Compound  Symmetry  Case  Theory  Result
chalcopyrite CuAlS2  I-42d  +3% biaxial strain in the (110) plane  hybrid DFT (HSE06)  strain normal to the (110) plane -2.087 %
Ba2AgAs  Fm-3m  -  r2SCAN+D3(BJ)  volume 32.0 Å³/atom